First-principles data

Task: estimate the CCSD(T)//ωB97X-D3(BJ) result for the gas-phase ion-pair formation e⁻ + NbCl5(PH3) → NbCl5⁻ + PH3⁺ + e⁻ (remark: not checked against measurements).
Answer: thermochemical threshold energy at 0 K 7.17 eV

Q: What does r2SCAN give for an O atom (bonded to 2 Ga; 3.90 Å from the defect) at an O vacancy holding one H (charge +1; as H on metal; the missing O was bonded to 4 Ga; nearest metals Ga at 1.9 Å, Ga at 2.1 Å, Ga at 2.5 Å, Ga at 2.7 Å and Ga at 3.0 Å) in amorphous ternary oxide containing indium and gallium in a mole ratio of 1 to 5 (remark: not checked against measurements; a learned potential made the glass; the structure isn't a minimum in HSE06; includes a lasting rearrangement of the glass; without the cell's charged background, about 0.2 eV higher per unit of positive charge; with the core hole its sign may differ)?
A: The initial-state O 1s binding-energy shift (relative to its element's mean in the defect-free film) is -1.03 eV and the initial-state O 1s binding-energy shift (relative to the same atom without the defect) is -0.01 eV.

Task: estimate the DD-r2SCAN result for the carbon-germanium pair (C_Si–Ge_Si) in beta-trisilicon tetranitride (M_tot = 0 μ_B at q = -2, M_tot = 1 μ_B at q = -3, metastable state at q = -2) (remark: one charge is never the lowest (negative U); from an extrapolated curve; such values missed their lab check).
Answer: relaxation energy (charge -3, from the geometry of charge -2) 3.34 eV

Task: estimate the transition-state theory on RPBE//r2SCAN+rVV10 result for the reaction SiH4 → SiH3* + H* (dissociative adsorption) on clean (1̄11) face of m-HfO₂ (slab area 1.31 nm² per cell) (remark: r2SCAN+rVV10 missed its lab check on barriers; a higher saddle may lie on the way).
Answer: log10 of the rate of crossing the barrier in s⁻¹ (from the gas at 1 Torr, per free site, 300 °C) -2.9 and log10 of the rate of crossing the barrier in s⁻¹ (from the gas at 1 Torr, per free site, 400 °C) -2.2

Task: estimate the B3LYP-D4/C-PCM result for the aqueous cleavage of the B-O bond of [B(OH)3-OSiH3]⁻ (a cluster model of borosilicate glass) by HF (3 further explicit waters, etchant at 1 mol/L, dissociative path) (remark: this method missed its lab check).
Answer: Gibbs energy rise at 25 °C (between the two points that set ωB97M-V's barrier) 38.8 kJ/mol

Task: estimate the CCSD(T) with measured sublimation enthalpies and rev-vdW-DF2's formation energy of the solid result for the reaction NiCp2(g) + 3 SiH2Cl2(g) → NiSi(s) + 2 CpH(g) + 2 SiHCl3(g) + H2(g).
Answer: reaction enthalpy at 298 K -1.50 eV

Task: estimate the r2SCAN+rVV10 result for the band of the bend of OH bonded to two Zn (the higher in wavenumber of 2 such; one mode per cell) at the reacting site before the step O-H* + O-ZnEt* → (O)2Zn* + C2H6 (earlier: ZnEt2 binds at O-H and loses Et as C2H6) on amorphous InGaZnO4 with 6.9 OH per nm² (1.2 nm² cell) (remark: such values missed their lab check in r2SCAN+rVV10; one small patch, and a learned potential made the glass).
Answer: harmonic wavenumber 777 cm-1 and harmonic wavenumber with D in place of H 580 cm-1

Q: What does r2SCAN+rVV10 give for Ru at the coincidence interface of Ir(111) with two sheets of graphene (one solute atom per 0.83 nm², matched at 13:16 surface cells, rotated by 13.9°, graphene strained by -0.5% and -0.5%) (remark: the same calculation in r2SCAN missed its lab check; an idealized interface, with no sites tried inside the graphene)?
A: The Rice-Wang change in the work of separation per solute atom (negative if embrittling) (solute on the Ir fracture surface) is 0.00 eV and the change in the work of separation per area (solute on the Ir fracture surface) is 0.00 J/m².

Q: What does HSE06 give for the beryllium-iron pair (Be_Ga–Fe_Ga) in GaN (gallium(III) nitride) (charge -1, spin 5/2, about C1 symmetry, nucleus: Ga with 4 N at 1.93 to 1.96 Å, 3.22 Å from the atom with the most spin)?
A: The quadrupole coupling eQVzz/h of ⁶⁹Ga is -3.22 MHz, the field-gradient asymmetry η is 0.78, the net spin on the atom (in its Voronoi cell) is 0.009 electrons, the net s spin on the atom (in its PAW sphere) is 0.002 electrons, the net p spin on the atom (in its PAW sphere) is 0.004 electrons and the net d spin on the atom (in its PAW sphere) is 0.004 electrons.

Task: estimate the HSE06 result for the nitrogen-vacancy pair (N_O–V_Al) in θ-aluminium oxide [C2/m] (charge -3, spin 1/2, on the Al site with 4 O at a mean 1.77 Å and the O site with 3 Al at a mean 1.83 Å, about Cs symmetry, nucleus: Al with 6 O at 1.80 to 2.08 Å, part of the defect, 6.52 Å from the atom with the most spin) (remark: the isotropic part lacks core polarization).
Answer: isotropic ²⁷Al hyperfine coupling a 0.01 MHz and axial ²⁷Al hyperfine coupling b (A∥ = a + 2b) 0.07 MHz

Task: estimate the harmonic transition-state theory on RPBE//rev-vdW-DF2 result for Si₃H₈(ads) → SiH₃SiH₂(ads) + SiH₃(ads) on Si-terminated MoSi₂(112) (tetragonal phase) precovered with 14.5×10¹⁴ F atoms/cm² (cell cross-section 1.24 nm^2) (remark: the layer has a lower arrangement that the search missed; the surface itself rearranges; counts from the reactant's rearranged layer; may include a further rebuilding of the surface; no saddle, and the path may rise further).
Answer: log10 of the reaction probability per collision from the gas (300 °C, if the layer doesn't block it) -27.4

Q: What does r2SCAN give for the magnesium-nitrogen pair (Mg_Zr–N_O) in monoclinic zirconium oxide (charge +2, at a 3-fold site of O, C1 symmetry, local vibrational mode: the highest of 2, mainly a stretch of O-N) (remark: its lab check passed, but had no case like this)?
A: The harmonic wavenumber is 1179 cm-1, the harmonic wavenumber (¹⁵N in place of ¹⁴N at the defect's N) is 1159 cm-1 and the harmonic wavenumber (¹⁸O in place of ¹⁶O at an O 1.31 Å from the defect's N) is 1154 cm-1.

Q: What does ωB97M-V/SMD//B3LYP-D4 give for the aqueous cleavage of the Si-N bond of Si(NHSiH3)(OH)2-NHSiH3 (a cluster model of silicon nitride) by two HF (3 further explicit waters, etchant at 1 mol/L, its parts already together, an alternative to the lowest path found, associative path) (remark: this method missed its lab check; ωB97M-V's Si-N barriers are far below those from measured etch rates)?
A: The Gibbs energy barrier at 25 °C (largest rise from the reactants or any minimum reached first) is 47.8 kJ/mol.

Q: What does r2SCAN on HSE06 geometries give for the boron-potassium pair (B_Si–Kᵢ) in alpha-quartz silicon dioxide [P3₂21] (charge +1, spin 1/2, about C1 symmetry, nucleus: B with 3 O at 1.35 to 1.38 Å, part of the defect, 2.79 Å from the atom with the most spin)?
A: The quadrupole coupling eQVzz/h of ¹¹B is 3.28 MHz and the net spin on the atom (in its Voronoi cell) is 0.000 electrons.

Task: estimate the r2SCAN result for Ag substituting for Rh at the Σ5 (310)[001] symmetric tilt grain boundary in RhAl with the CsCl structure (on the Rh site under the strongest compression, 1 solute/0.84 nm²) (remark: not checked against measurements).
Answer: segregation energy from a substitutional site in bulk RhAl (negative if bound) -0.32 eV

Task: estimate the r2SCAN-D4//rev-vdW-DF2 result for the sublimation 1/2 Fe2(C9H20N3)2(hmds)2(s) → FeC15H38N4Si2(g) (C9H20N3 has SMILES CCN(CC)C(=[N-])N(CC)CC) (molecular crystal, space group P1̄, Z = 2 in the primitive cell) (remark: the same calculation in rev-vdW-DF2 missed its lab check on differences between like compounds; the crystal's bond lengths may be wrong, to judge by measurements).
Answer: static sublimation energy (no vibrations) 234.2 kJ/mol and sublimation enthalpy at 298 K (estimated as the static energy minus 2RT) 229.3 kJ/mol

Task: estimate the ωB97M-V/C-PCM//B3LYP-D4 result for aqueous-phase rupture of the Ge–Si linkage in GeH(OH)₂-SiH₃, a cluster mimicking SiGe, by HF₂⁻ in the presence of NH₄⁺ (associative route in 1 M pre-associated etchant with 3 extra explicit solvent waters) (remark: this method missed its lab check; the change with temperature is unreliable; ωB97M-V's barriers for Ge and SiGe are far above those from measured etch rates).
Answer: log10 of the Eyring rate per bond in s⁻¹ (80 °C, 1 mol/L of preassociated etchant) -11.3

Q: What does HSE06 ΔSCF on r2SCAN+rVV10 geometries give for a surface Ge atom (bonded to O and 2 Ge, and to F of the adsorbate; 1.5 Å below the adsorbate-free surface's top heavy atom) beside reacted NF3 (split into F2N (on Ge) and F (on Ge)) on Ge(100)-(2×1), with one OH and one H on each dimer, and every OH on the same side of the row (coverage 0.78 per nm²) (remark: a 3p hole stands in for the 3d one; other products may be lower)?
A: The core-level Ge 3d5/2 binding energy (from the vacuum level of the adsorbate-free surface, calibrated to one measured line) is 35.10 eV and the core-level Ge 3d5/2 binding-energy shift (relative to the substrate's own line) is 1.15 eV.

Q: What does G0W0@ωB97X-D3(BJ)//ωB97X-D3(BJ) give for gaseous VCl3(NiPr2) (name: trichloro(diisopropylamido)vanadium) (remark: not checked against measurements)?
A: The binding energy of occupied level 1 (counted from the highest, with levels of like energy grouped) is 9.0 eV, the binding energy of occupied level 2 (counted from the highest, with levels of like energy grouped) is 9.5 eV, the binding energy of occupied level 3 (counted from the highest, with levels of like energy grouped) is 9.8 eV, the binding energy of occupied level 4 (counted from the highest, with levels of like energy grouped) is 10.9 eV, the binding energy of occupied level 5 (counted from the highest, with levels of like energy grouped) is 11.2 eV and the binding energy of occupied level 6 (counted from the highest, with levels of like energy grouped) is 11.6 eV.

Q: What does r2SCAN-D4/SMD//B3LYP-D4 give for the aqueous cleavage of the Si-O bond of Si(C(CH3)3)(OH)2-OSiH3 (a cluster model of a low-k film or a silane's monolayer) by water (helped by H3PO4) (explicit solvation by 3 further H2O, 1 mol dm⁻³ etchant, by an associative mechanism) (remark: this method missed its lab check; the change with temperature is unreliable)?
A: The log10 of the Eyring rate per bond in s⁻¹ (80 °C, 1 mol/L of etchant) is -6.0 and the log10 of the Eyring rate per bond in s⁻¹ (160 °C, 1 mol/L of etchant) is -4.5.

Q: What does r2SCAN + one-dimensional multiphonon theory with HSE06 coupling give for an aluminum-on-nitrogen antisite (Al_N) in AlN (aluminium nitride) (M_tot = 3 μ_B at q = +1, M_tot = 2 μ_B at q = 0) (remark: the carrier changes its orbital on the way; from an extrapolated curve; other routes probably dominate; such values missed their lab check badly, and real capture can be far faster)?
A: The direct multiphonon capture cross-section at 300 K (electron capture at charge +1) is 1.8e-17 cm².

Task: estimate the harmonic transition-state theory on rev-vdW-DF2 result for the reaction AlH3(N(CH3)3)* → AlH3* + N(CH3)3* on Al-terminated RuAl(100) precovered with 2.5 Me-amd per nm² (1.61 nm² cell, Me-amd: N,N'-dimethylacetamidinate) (remark: this method missed its lab check on clean surfaces' barriers; only an estimate, as no saddle converged; may be too fast, as any rise to the separated fragments isn't counted).
Answer: log10 of the forward rate constant in s⁻¹ (200 °C) 9.8, log10 of the forward rate constant in s⁻¹ (300 °C) 10.5 and log10 of the forward rate constant in s⁻¹ (400 °C) 11.0

Q: What does r2SCAN+rVV10 give for the reaction Zr-O + NH3 → Zr-NH2 + H-O of one molecule with one Zr-O bond in a-ZrSiO₄ (representative Zr–O bond of 2.24 Å, attacked Zr 6-coordinated by O, leaving O bonded to 1 Si and 2 Zr at 106° and 129° to the bond, product state) (remark: a learned potential made the glass; other bonds change too; the attacked bond doesn't fully break)?
A: The Bader charge of the attacked Zr is 2.65 e, the Bader charge of the leaving O is -1.50 e, the Bader charge of the molecule's N is -1.50 e and the Bader charge of the transferred H is 0.68 e.

Task: estimate the LAK on r2SCAN geometries result for the Ia-3 phase of In₂O₃ with iodine incorporated at 2.08% of its oxygen sites (9.5×10²⁰ dopants per cm³) (periodically repeated neutral dopants, lattice constants fixed at the undoped r2SCAN values, no SOC) (remark: not checked against measurements).
Answer: band velocity relative to the undoped band's (corrected for the array's band folding, at the Fermi surface) 0.99, spectral weight kept by the unfolded band (at the Fermi surface) 94 %, share of the band on I (at the Fermi surface) 1.5 % and share of the band on the replaced atom before doping (at the Fermi surface) 0.9 %